CH3C(O)NCH on Cu(111)
functional: rev-vdW-DF2
shortest C-Cu distance (adsorbate C, surface Cu): 1.93 Å
shortest N-Cu distance (adsorbate N, surface Cu): 2.03 Å
shortest O-Cu distance (adsorbate O, surface Cu): 2.15 Å
longest carbon-hydrogen bond length in the adsorbate: 1.10 Å
longest carbon-nitrogen bond length in the adsorbate: 1.39 Å
d_C–C of the adsorbed species: 1.50 Å

amorphous oxide with a metal composition of In:Ga:Zn = 1:3:6, Ga atom (with a share of the trapped electrons; neighbours O at 1.84, 1.85 and 2.02 Å; nearest metal Ga at 2.51 Å; 1.67 Å from the defect) at an O vacancy (charge 0; the missing O was bonded to 1 In, 2 Ga and 1 Zn; nearest metals Ga at 1.7 Å, Ga at 1.7 Å, Zn at 1.8 Å, In at 2.7 Å and Ga at 3.2 Å)
functional: r2SCAN
remark: not checked against measurements; a learned potential made the glass; with the core hole its sign may differ
ΔE_B(Ga 1s, initial state) with respect to the pristine-film Ga average: 0.66 eV
defect-induced initial-state shift in the Ga 1s binding energy of the same atom: 0.21 eV

anatase TiO2(101) without adsorbates, etch step *Ti + *OH + HCl(g) → *Ti-Cl + H2O(g) (HCl turning OH into H2O; once the site has reacted with 1 HCl), surface area of 1.16 nm² per cell
functional: transition-state theory on rev-vdW-DF2//r2SCAN+rVV10
remark: not checked against measurements; the barrier may be largely the molecule's release from another site; the products lie above the transition state
log10 of the rate of passing over the activation barrier in s⁻¹ per available site, gas reactant at 1 Torr, 25 °C: 4.2
log10 of the rate of passing over the activation barrier in s⁻¹ per available site, gas reactant at 1 Torr, 250 °C: 3.5
log10 of the rate of passing over the activation barrier in s⁻¹ per available site, gas reactant at 1 Torr, 600 °C: 3.2
log10 of the rate constant (s⁻¹) from the adsorbed state at 25 °C: 4.4
log10 of the rate constant (s⁻¹) from the adsorbed state at 250 °C: 8.1
log10 of the rate constant (s⁻¹) from the adsorbed state at 600 °C: 10.1

(-111) surface of monoclinic HfO2, bare at first, then loaded with 5.3 HF per nm², surface area of 1.31 nm² per cell
functional: HSE06//r2SCAN+rVV10
remark: a rebuilt layer, which a real surface needn't reach
vacuum level shift relative to the unmodified surface, referenced to the electrostatic potential deep in the slab: 0.03 eV

gaseous RuO(OH)⁺, cation of: hydroxooxoruthenium
functional: ωB97M-V//ωB97X-D3(BJ)
ground-state multiplicity: 1

InGaZnO4 in the amorphous phase, O atom (bonded to 2 In, 1 Ga and 1 Zn; 2.73 Å from the defect) at interstitial H (charge -1; as a hydroxyl; nearest metals Zn at 2.1 Å, Ga at 2.4 Å, In at 2.5 Å, Zn at 2.6 Å and Zn at 2.7 Å)
functional: LAK on r2SCAN geometries
remark: such values missed their lab check; a learned potential made the glass; metals trap two of the electrons, and in HSE06 such forms are almost never as stable as charge +1; includes a lasting rearrangement of the glass
¹⁷O quadrupolar coupling constant C_Q: -2.84 MHz

HF···Si(OCH3)(OSiH3)3 reactant complex on the gas-phase pathway to Si(OH)(OSiH3)3 + CH3F, singlet; second reactant: a molecular model of a methoxy group; surface modeled: silica
functional: ωB97X-D3(BJ)
hydrogen–fluorine distance for the bond that the reaction cleaves: 0.95 Å
MBO(H–F) for the bond broken during the reaction: 0.91
carbon–oxygen distance for the bond that the reaction cleaves: 1.43 Å
MBO(C–O) for the bond broken during the reaction: 0.85
r_H–O (bond formed during the reaction): 1.63 Å
Mayer bond order (MBO) of the H–O bond created during the reaction: 0.09

Hf2Si2O5N2 glass, reaction Si-O + HF → Si-F + H-O of one molecule with one Si-O bond, at one 1.59 Å bond picked as typical, with the attacked Si bonded to 2 O and 2 N, and the leaving O to 1 Si and 1 Hf at an angle of 171° to the bond
functional: transition-state theory on r2SCAN+rVV10
remark: not checked against measurements; a learned potential made the glass; other bonds change too; the search is unsure in glasses with a metal; includes the molecule's move from another atom, where it may react more easily; rough, as the saddle's unstable mode wasn't resolved; the attacked bond doesn't fully break; no tunnelling or back reaction
lg k at 400 °C (rate constant k in s⁻¹, reactant molecule already beside the bond): 1.5
lg k at 900 °C (rate constant k in s⁻¹, reactant molecule already beside the bond): 6.0

amorphous oxide with a metal composition of In:Ga:Zn = 2:2:1, O atom (bonded to 2 In, 1 Ga and 1 Zn; 3.43 Å from the defect) at interstitial H (charge +1; as a hydroxyl; nearest metals Zn at 2.4 Å, In at 2.6 Å, In at 2.7 Å, Zn at 2.8 Å and Ga at 2.9 Å)
functional: HSE06 on r2SCAN geometries
remark: such values missed their lab check; a learned potential made the glass
¹⁷O quadrupolar coupling constant C_Q: -3.59 MHz

Ir atom inserted into amorphous SiO2, q = +1, ensemble mean over amorphous models, lowest-energy site in each
functional: r2SCAN
remark: this method missed its lab check; a learned potential made the glass
shortest Ir–X distance (X = any atom): 2.05 Å

O at the Al Σ3 (111)[1-10] symmetric tilt GB (fcc), area per solute atom of 0.83 nm²
functional: r2SCAN
remark: this method missed its lab check
lowest segregation energy, referenced to an interstitial site in bulk Al (negative values favour segregation): -0.01 eV

cyclo-CH(CH3)CH2CH2CH2CH2CH2 adsorbed on Mo(110)
functional: optB88-vdW//rev-vdW-DF2
remark: the same calculation in rev-vdW-DF2 missed its lab check
energy of adsorption (negative = exothermic): -0.85 eV
formation energy relative to CH4(g) and H2(g): 3.51 eV

baddeleyite (O2Zr), interstitial H, charge -1, atom: O with 4 Zr at 2.10 to 2.32 Å, 2.2 Å from the defect
functional: r2SCAN ΔSCF
remark: such values missed their lab check
O 1s XPS chemical shift vs. the equivalent site in the defect-free crystal: -0.50 eV
ΔE_B(O 1s) relative to the perfect-crystal O site average: -0.28 eV
initial-state contribution to the O 1s core-level shift relative to the same site in the perfect crystal: -0.45 eV
final-state relaxation contribution to the O 1s BE shift from the perfect-lattice value at the same site: -0.05 eV

amorphous SiO2 surface bearing 4.1 OH groups per nm², bis(ethylcyclopentadienyl)ruthenium adsorbed on a full inhibitor layer of CF3COOH (bound by CF3COOH + OH* → C2O2F3* + H2O; 3.4 per nm²), less one molecule per cell,, A = 1.45 nm² per cell
functional: transition-state theory on optB88-vdW//r2SCAN+rVV10
remark: not checked against measurements; one patch of a glass that a learned potential made; the slab has a lower form; with estimated vibrations
Arrhenius desorption activation energy of the intact molecule at 250 °C: 1.03 eV
log10 k_des (k_des in s⁻¹) for desorption of the intact molecule at 150 °C: 6.0
log10 k_des (k_des in s⁻¹) for desorption of the intact molecule at 250 °C: 8.3
log10 k_des (k_des in s⁻¹) for desorption of the intact molecule at 350 °C: 9.9

the reaction BH* → B* + H* on Co(0001)
functional: harmonic transition-state theory on optB88-vdW//rev-vdW-DF2
remark: the same calculation in rev-vdW-DF2 missed its lab check on barriers
decadic logarithm of the forward rate coefficient in s⁻¹ at 200 °C: 5.8
decadic logarithm of the forward rate coefficient in s⁻¹ at 300 °C: 7.1
decadic logarithm of the forward rate coefficient in s⁻¹ at 400 °C: 8.0
log10(k_rev/s⁻¹) at 300 °C, per site at unit coverages: 10.2

Al(CH3)2Cp adsorbed on Al-terminated Al3Ta(110)
functional: rev-vdW-DF2
remark: this method missed its lab check on binding energies; some starts fell apart, so it may be short-lived
harmonic Gibbs free energy of adsorption at 10 Pa and 200 °C: -0.02 eV
harmonic Gibbs free energy of adsorption at 10 Pa and 300 °C: 0.29 eV
harmonic Gibbs free energy of adsorption at 10 Pa and 400 °C: 0.59 eV

the aqueous equilibrium [Hf(OH)2(H2O)6]²⁺ + Cl⁻ + H⁺ ⇌ [HfCl(OH)(H2O)6]²⁺ + H2O
functional: DLPNO-CCSD(T)/CBS//B3LYP-D4 plus ωB97M-V/SMD solvation with no outer waters and a literature proton hydration energy
remark: not checked against measurements, and ωB97M-V/SMD's mean absolute error on binding constants is 8.1 log units
base-10 logarithm of the equilibrium constant at 25 °C: 7.9

clean (110) surface of tungsten, S atom (bonded to H and C, and to 2 W of the surface) of intact adsorbed PhSH, surface coverage 0.88 nm⁻²
functional: r2SCAN ΔSCF on r2SCAN+rVV10 geometries
remark: not checked against measurements; at best metastable, as a reacted form is lower
core-level S 2p3/2 binding-energy shift (relative to S bonded to H and C in gaseous PhSH, after adding the adsorbate-free surface's work function): -0.28 eV
initial-state part of the S 2p3/2 shift (relative to S bonded to H and C in gaseous PhSH, after adding the adsorbate-free surface's work function): 2.80 eV
final-state (screening) part of the S 2p3/2 shift (relative to S bonded to H and C in gaseous PhSH, after adding the adsorbate-free surface's work function): -3.08 eV

Ir/Rh(111) (single adatom, 3% biaxial compression)
functional: transition-state theory on RPBE with PBEsol's prefactor
remark: not checked against measurements; functionals disagree on its spin
rate constant k_hop(25 °C) per path, easiest direction: 6.3e+08 s⁻¹
rate constant k_hop(100 °C) per path, easiest direction: 3.1e+09 s⁻¹
rate constant k_hop(250 °C) per path, easiest direction: 1.9e+10 s⁻¹
rate constant k_hop(400 °C) per path, easiest direction: 5.4e+10 s⁻¹

oxidation of the Ge–H bond in GeH3-H by peracetic acid in aqueous solution, one-step oxidation, [etchant] = 1 M, 3 extra explicit H2O
functional: ωB97M-V/SMD//B3LYP-D4
remark: this method missed its lab check; B3LYP-D4 and ωB97M-V disagree, so the saddle may be misplaced; probably too high, as this functional overestimates saddles with a long O-O bond; ωB97M-V's barriers for Ge and SiGe are far above those from measured etch rates
gas-phase electronic contribution to the activation free energy at 25 °C: 114.0 kJ/mol
continuum solvation term of the activation Gibbs energy ΔG‡ at 25 °C: -11.7 kJ/mol
ZPE part of the Gibbs barrier (25 °C): -4.7 kJ/mol
thermal correction to ΔH‡ at 25 °C (ZPE not included): 2.1 kJ/mol
-TΔS term in the Gibbs free energy barrier at 25 °C: 36.3 kJ/mol

amorphous oxide with a metal composition of In:Ga:Zn = 4:2:3, O atom (bonded to 2 In and 2 Ga at 1.92 to 2.33 Å), pristine structure from quench run 4
functional: LAK on r2SCAN geometries
remark: such values missed their lab check; a learned potential made the glass
¹⁷O quadrupolar coupling constant C_Q: 1.82 MHz

c-In2O3, In-site vacancy, at the In site with 6 O neighbors (average distance 2.19 Å), spin moment 1 μB in the 0 charge state and 0 μB in the -1 charge state
functional: DD-r2SCAN
remark: one charge is never the lowest (negative U); the host also self-traps holes; such values missed their lab check
0 K emission peak width (FWHM) for capture of a VBM hole by the -1 charge state: 0.51 eV

gas-phase dissociation AlMe(OH2) → Al(OH2) + CH3
functional: PBE0-D3(BJ)//ωB97X-D3(BJ)
remark: not checked against measurements; a structure keeps a stray imaginary mode
BDE(0 K): 2.87 eV

bare (010) surface of NiSi (space group Pnma, b < a and b < c), surface Ni atom (bonded to 5 Si, and to 2 C of the adsorbate; 0.2 Å above the adsorbate-free surface's top heavy atom) beside reacted MgCp2 (split into C5H5Mg (on Ni) and C5H5 (on Ni and Si)), surface coverage 0.89 nm⁻²
functional: r2SCAN+rVV10
remark: the thin slab distorts; the surface is metastable, as it has a lower form; other products may be lower
smallest bond length d(Ni–Si): 2.31 Å
longest Ni-Si bond distance: 2.62 Å
smallest r(Ni–C) to the adsorbed species: 2.21 Å
length of the longest nickel–carbon bond to the adsorbed species: 2.26 Å

reaction Ir(acac)(CO)2* + O* → Ir(CH3C(O)CC(CH3)O)(CO)2* + OH* on Ir(211), acac: acetylacetonate
functional: rev-vdW-DF2
remark: this method puts whole depositions too far uphill
reaction energy relative to isolated adsorbed species, without coadsorbate interactions: -0.17 eV

[Fe(C3H4N2)2(H2O)4]³⁺(aq), octahedral, sextet, ligand bound by 2 ring N, protonated at ring N ×2; ligand, in any protonation state: pyrazole
functional: ωB97M-V/SMD//B3LYP-D4 with no outer waters
ε_HOMO: -10.280 eV
lowest unoccupied molecular orbital (LUMO) energy (state may be diffuse): -2.537 eV
Gibbs energy of solvation in a continuum solvent: -1668.6 kJ/mol
dipole moment μ about the centre of mass: 14.78 D

wurtzite ZnO(0001) film sandwiched between O-terminated RuO2(101) electrodes under short-circuit conditions, 8 cation planes thick, rutile RuO2 strained to fit the film, abrupt single-domain model
functional: r2SCAN+rVV10
remark: this method missed its lab check; carriers spilled into the film in r2SCAN+rVV10, so barriers and fields reflect a pinned band edge, not the interface; includes any change in the interface's bonding
electron barrier with polarization pointing away from the electrode minus that with it pointing toward the electrode: 1.31 eV
electron barrier for polarization away from the electrode minus that for polarization toward it, with the difference scaled to a thick film: 1.44 eV
effective screening length λ_eff: 0.075 Å

Pd(111)/w-Al0.67Sc0.33N(0001)/Pd(111) capacitor in short circuit, single-domain film of 8 cation layers, minority cations ordered in zigzag chains, sharp interfaces, fcc Pd electrodes strained to the film lattice
functional: LDA on r2SCAN+rVV10 geometries
remark: not checked against measurements
through-thickness electric field in the film (positive along P, negative against it): -1.4 MV/cm

[Ge(HO2)(OH)4]⁻ in aqueous solution, trigonal bipyramidal, singlet, ligand bound by 1 O, protonated at O; ligand, in any protonation state: peroxide
functional: ωB97M-V/SMD//B3LYP-D4 with 12 explicit outer waters
total IAO charge of the explicit outer hydration shell: -0.29 e

TiBr4 on β-Si3N4(0001) with surface coverages of 6.0 NH2/nm² and 6.0 NH/nm², coverage 0.67 × 10¹⁴ cm⁻², molecular state
functional: HSE06-D3//r2SCAN+rVV10
remark: not checked against measurements
adsorption energy, defined as E(adsorbate/surface) − E(surface) − E(free adsorbate): -1.22 eV

gas-phase reaction Ti2Cl8 → 2 TiCl4
functional: ωB97M(2)//PBE0-D3(BJ)
remark: not checked against measurements
reaction enthalpy for dissociation at 298 K: 11.1 kJ/mol

the gas-phase dissociative electron attachment e⁻ + HfF(NMe2)2 → Hf(NMe2)2⁻ + F
functional: r2SCAN-D4//ωB97X-D3(BJ)
remark: not checked against measurements
thermochemical threshold E_th(0 K): 6.88 eV